GaSe monolayer, free-standing, with one top-side Se point vacancy and one K atom, relaxed adsorption configuration, approached from below
functional: r2SCAN+rVV10
QTAIM charge of K: 0.89 e
atomic moment of potassium by Hirshfeld analysis: 0.00 μB
M_tot: 1 μB
distance of closest approach between K and Se atoms: 3.24 angstrom

lone potassium adatom on suspended monolayer 1H-MoS2 with a molybdenum monovacancy, at its adsorption site
functional: r2SCAN+rVV10
QTAIM charge of K: 0.90 e
atomic moment of potassium by Hirshfeld analysis: 0.00 μB
M_tot: 1 μB
distance of closest approach between K and S atoms: 3.05 angstrom